Simulation summary

amorphous SiO2 with 4.1 F per nm², etch step (*O)2SiF2 + HF(g) + NH3(g) → (*O)SiF3 + *OH + NH3(g) (HF breaking the Si-O back bond, with NH3 as the proton's relay; once the site has reacted with 1 HF), at the Si that starts bonded to F at 1.56, F at 1.57, O at 1.60 and O at 1.60 Å, whose 1.60 Å bond breaks, 1.45 nm² cell / r2SCAN+rVV10 (remark: not checked against measurements; one patch of a glass that a learned potential made; one site of one small amorphous model; the surface is metastable, as it has a lower form) / combined adsorption energy E_ads of both molecules in the pre-reaction complex (negative if favourable): -1.32 eV / E_rxn (non-interacting products minus non-interacting reactants): -0.73 eV / ΔE_rxn from isolated reactants to adsorbed products (before desorption): -1.40 eV / desorption energy of the gas-phase product: 0.67 eV
β-Si3N4(0001) with 6.0 NH2 and 6.0 NH per nm², etch step (*N)2(*NH)Si(CH3) + HF(g) + H2O(g) → (*N)2SiF(CH3)···*NH2 + H2O(g) (HF adding across the Si-N back bond (to *NH), with H2O as the proton's relay), 1.50 nm² cell / HSE06-D3(BJ)//r2SCAN+rVV10 with a CCSD(T) cluster correction (remark: not checked against measurements; a proton is already shared or passed in the adsorbed state) / combined adsorption energy E_ads of both molecules in the pre-reaction complex (negative if favourable): -1.11 eV